Simulation summary

corundum (Al₂O₃), Hᵢ-C(Al) by r²SCAN (remark: C_Al–H_i(+2) may not be converged) => binding energy Eb (C(Al)• + Hᵢ• -> (C(Al)–Hᵢ)••, energy released on pairing) 1.09 eV
Lu₆Ge₄O₁₇ (No. 13), Zr(Lu), 4g site at (0.33, 0.41, 0.69) by r²SCAN with HSE06 band edges => (+/-) CTL above the VBM 4.21 eV, (+/-) CTL below the CBM 1.16 eV
hP12-WB₂ (No. 194), dilute Sc(W) by r²SCAN => solution energy at the solubility limit 1.02 eV, volume change ΔV 2.7 Å³ per solute atom
IrVO₅(0 0 1) surface (No. 15), a half layer of O termination above Ir by r²SCAN => work function φ 6.20 eV
PtS₂(0001) surface (No. 166), S termination above Pt by r²SCAN+rVV10 => Δz of surface S (positive away from the slab center) 0.00 angstrom
monoclinic HfO₂, Sn(Hf)-Ca(Hf) by HSE06 (remark: the host may rearrange around Ca_Hf–Sn_Hf(0); shallow levels aren't counted) => highest stable charge state q_max 0 e
TmAgSe₂ (No. 19), Tmᵢ by r²SCAN with HSE06 band edges (remark: From another starting structure this defect rearranged the whole cell, so a lower form exists, its energies are upper limits, and its levels may be wrong) => N_unpaired (excluding 4f, q = +3) 0.00, N_unpaired (excluding 4f, q = +2) 1, N_unpaired (excluding 4f, q = +1) 0.00, N_unpaired (excluding 4f, q = 0) 1
BaSb2B4O12 (C2/c), (10-1) surface, ending in half a plane of O over half a plane of O, B, half a plane of O, O, O, half a plane of O and B, from the bulk band edges by r²SCAN => E_vac − E_VBM 8.15 eV
ZnO, vacancy-mediated cadmium diffusion on the zinc sublattice, q = -2 by r²SCAN => 3D migration barrier 1.06 eV, max. ETS over solute jumps 0.42 eV
ZnInAlO₄ (No. 63), V(Al) by HSE06 => (2-/3-) CTL above the VBM 1.74 eV, (2-/3-) CTL below the CBM 1.59 eV
Mg₂Al₂S₅ (No. 164), S(Al), in the growth limit that most favours this defect by r²SCAN+rVV10 with HSE06 band edges => defect formation energy at mid-gap 1.00 eV
Mg₄(CN₂)N₂(0 0 1) surface (No. 62), Mg termination above N, from the bulk band edges by HSE06 => electron affinity χ 0.65 eV
Er3CuSiS7 (P63), (11-20) surface, ending in Er (out of ErS) over Er, S (out of ErS) and 2 S by r²SCAN => E_surf 0.96 J/m^2
BaSbO₂Cl (No. 63), Cl(O), in the growth limit that most favours this defect by r²SCAN with HSE06 band edges => defect formation energy at mid-gap 2.37 eV
Ti4Zn3Ga (Pmmm), (001) surface, ending in TiZn over TiZn and TiZn by r²SCAN => work function φ 3.98 eV
high-pressure clinoenstatite (MgSiO₃) (No. 15), N(O), site (0.15, 0.44, 0.58), multiplicity 8, Wyckoff letter f by r²SCAN with HSE06 band edges (remark: further charges may be stable) => zero-phonon line for electron capture in charge state 0 4.07 eV, Franck-Condon shift dFC for capture of an electron by a center of charge 0 1.38 eV, average phonon energy ⟨ħω⟩ for electron trapping at a defect of charge 0 89 meV, lower limit of the Huang-Rhys parameter for electron capture at q = 0 15.6, classical barrier for electron capture by multiphonon emission at a center of charge 0 1.31 eV, peak emission energy Eem for electron capture at charge 0 (if radiative) 2.69 eV
LaₓY₁₋ₓVO₃ (x = 0.375) (No. 14), random solid solution by r²SCAN+U => site-averaged size of the atomic-sphere spin moment on vanadium 1.51 μ_B
ordered Ga₀.₂₅Al₀.₇₅N (No. 31), Ho(Ga) by r²SCAN with HSE06 band edges => N_unpaired (excluding 4f, q = +1) 1, N_unpaired (excluding 4f, q = 0) 0.00
Al₂Se₃ (No. 9), As(Se), at (0.16, 0.08, 0.38), Wyckoff 4a by HSE06 => (+/0) CTL above the VBM 0.77 eV, (+/0) CTL below the CBM 2.19 eV, (0/-) CTL above the VBM 0.93 eV, (0/-) CTL below the CBM 2.03 eV
tetragonal garnet CaGeO₃, Geᵢ by DD-RSH-CAM (remark: further charges may be stable) => (4+/2+) CTL above the VBM 3.82 eV, (4+/2+) CTL below the CBM 2.58 eV, (2+/0) CTL above the VBM 5.11 eV, (2+/0) CTL below the CBM 1.29 eV
SrVHTeO₆(0 0 1) surface (No. 14), O termination above O and Sr by r²SCAN => calculated surface bandgap Eg 3.56 eV
Sr₆YFe(BO₃)₆ (No. 148) by r²SCAN+U => magnetization M 0.16 μ_B/atom
CrSeI (Cmcm) by r²SCAN+rVV10 => enthalpy of formation -0.73 eV/atom
BaGe4O9 (P321), Sb on Ge's site, site 6g at 0.15 0.66 0.59 by r²SCAN with HSE06 band edges (remark: The perfect crystal gains by a distortion that a defect or a carrier set off in another calculation, so it is probably unstable at 0 K, and these numbers are for the undistorted form) => (+/-) CTL above the VBM 3.74 eV, (+/-) CTL below the CBM 1.46 eV